Computed values

r2SCAN+rVV10 with HSE06 band edges gives P6/mmm ZrB2(11-20) on P63mc GaN(11-20), fit 3 (remark: this method failed a lab check: a barrier's change between two metals on one substrate) a Schottky barrier height for electrons of 0.590 eV and a Schottky barrier height for holes of 2.61 eV.
r2SCAN with HSE06 band edges gives a Lu contact on Ge(001) a Schottky barrier height for electrons of 0.0322 eV and a Schottky barrier height for holes of 0.620 eV.
r2SCAN with HSE06 band edges gives a CoSi₂ contact on InAs(001) (remark: this method failed a lab check: a barrier's change between two contacts on one III–V crystal; this method failed a lab check: a barrier's change between two nitrides or other such compounds on Si or Ge) a Schottky barrier height for electrons of -0.308 eV and a Schottky barrier height for holes of 0.558 eV.
r2SCAN+rVV10 with HSE06 band edges gives a Pt(110) contact to BaSiN₂(010) (remark: this method failed a lab check: a barrier's change between two metals on one substrate) a Schottky barrier height for electrons of 3.70 eV and a Schottky barrier height for holes of 0.433 eV.
r2SCAN+rVV10 with HSE06 band edges gives Cr(110)/polar orthorhombic hafnia-type ZrO₂(210) a Schottky barrier height for electrons of 1.64 eV.
r2SCAN+rVV10 with HSE06 band edges predicts that a Ti₃AlN(110) contact to Gd₂Sn₂O₇(110) (remark: this method failed a lab check: a barrier's change between two metals on one substrate; 4f levels left out) has a Schottky barrier height for electrons of 1.72 eV and a Schottky barrier height for holes of 2.83 eV.
r2SCAN+rVV10 with HSE06 band edges gives a Nb₂AlC(0001) contact to cubic ZnS(110) (remark: this method failed a lab check: a barrier's change between two metals on one substrate) a Schottky barrier height for electrons of 0.704 eV and a Schottky barrier height for holes of 2.70 eV.
r2SCAN+rVV10 with HSE06 band edges gives the Sb(0001)/1L-PdSe₂ junction (remark: this method failed a lab check: a barrier's change between two contacts, against spectra) a Schottky barrier height for electrons of 0.787 eV and a Schottky barrier height for holes of 1.46 eV.
r2SCAN+rVV10 with HSE06 band edges predicts that a MgCu₂(100) contact to NaCl(100) (remark: this method failed a lab check: a barrier's change between two metals on one substrate) has a Schottky barrier height for electrons of 2.04 eV and a Schottky barrier height for holes of 4.64 eV.
r2SCAN+rVV10 with HSE06 band edges gives an Al(111) contact to ZnF₂(110), coincidence cell 4 (remark: this method failed a lab check: a barrier's change between two metals on one substrate) a Schottky barrier height for electrons of 0.851 eV and a Schottky barrier height for holes of 5.30 eV.
r2SCAN with HSE06 band edges gives an Er contact on Cd₂SeTe(001) (remark: this method failed a lab check: a barrier's change between two contacts on one III–V crystal; this method failed a lab check: a barrier's change between two nitrides or other such compounds on Si or Ge; 4f levels left out) a Schottky barrier height for electrons of -0.215 eV and a Schottky barrier height for holes of 1.31 eV.
r2SCAN+rVV10 with HSE06 band edges gives I4/mmm Hf3Te2(001) on F-43m AlAs(100) (remark: this method failed a lab check: a barrier's change between two metals on one substrate) a Schottky barrier height for electrons of 1.07 eV and a Schottky barrier height for holes of 0.906 eV.